Simulation summary

With r2SCAN meta-GGA, we obtain for AuMoTiHf (P4mm) a bulk elastic modulus of 164 GPa. With r2SCAN meta-GGA, we obtain for Y4GaS2 (Cmcm) (remark: metallic, and in good metals electrons carry most of the heat) a bulk-to-shear modulus ratio of 1.91, a vl of 5.24 km s⁻¹, a transverse wave speed cT of 2.91 km s⁻¹, an average sound velocity of 3.24 km s⁻¹, a Debye temperature (ΘD) of 334 K and a κL,min of 0.74 W m⁻¹ K⁻¹. Calculations on NiIr2Zn5 (I4/mmm) with r2SCAN meta-GGA yield a maximum ρλ over the transport axes of 22.5 ×10⁻¹⁶ Ω m² and a spin polarization P of the electric current of 8 %. With r2SCAN meta-GGA, we obtain for Fe₄CaSb₁₂ skutterudite a mean atoms-in-molecules (AIM) charge on Ca of 1.41 e, a mean atoms-in-molecules (AIM) charge on Fe of 0.01 e and a mean atoms-in-molecules (AIM) charge on Sb of -0.12 e. Calculations on AuAsSe (Pca2₁) with r²SCAN+rVV10 yield a distance between the nearest arsenic and selenium atoms of 2.41 Å and a distance between the nearest gold and arsenic atoms of 2.48 Å. With r2SCAN meta-GGA, we obtain for niobium arsenide (P6₃/mmc) a R at λ = 450 nm of 50 %, a R at λ = 550 nm of 52 %, a R at λ = 633 nm of 54 % and a R at λ = 650 nm of 56 %. Calculations on BaPt(AsO4)2 (C2/m) with r2SCAN meta-GGA yield an energy above hull (E_hull) of 21 meV/atom, an E_coh per atom of 4.59 eV per atom, a ρ_calc of 5.82 g/cm³ and a formation energy with SOC of -1.580 eV per atom. Calculations on Li5NiCl8 (Cmmm) with r²SCAN+U shifted to the HSE06 gap yield a static refractive index n(0) of 1.99, an ε_inf of 3.96, a refractive index n (λ = 589 nm) of 1.43, a Δn (long-wavelength limit) of 0.265, an optical birefringence at 589 nm of 0.232 and a direct absorption onset at α = 1 μm⁻¹ of 1.69 eV. With r²SCAN+rVV10, we obtain for C₁₁H₁₇N₃O₄S (P-1) an energy above hull (E_hull) of 241 meV/atom, an E_coh per atom of 4.51 eV per atom and a ρ_calc of 1.46 g/cm³. With r2SCAN meta-GGA, we obtain for Ga₂Pt₂Ba (Fddd) an average QTAIM atomic volume of Ba of 27.1 Å3, an average QTAIM atomic volume of Pt of 27.0 Å3 and an average QTAIM atomic volume of Ga of 17.2 Å3. Calculations on SnGeF₆ (C2/m) with r²SCAN + SOC yield a valence-band spin splitting Δv of 0.00 meV, a spin-splitting parameter α of the valence band of 0.00 eV Å, a SOC-induced conduction-band spin splitting of 0.00 meV and a SOC-induced spin-splitting parameter α (conduction band) of 0.00 eV Å. With r2SCAN meta-GGA, we obtain for Zn₂Ag₄MgSr (R-3m) a R at λ = 450 nm of 45 %, a R at λ = 550 nm of 83 %, a R at λ = 633 nm of 84 % and a R at λ = 650 nm of 84 %.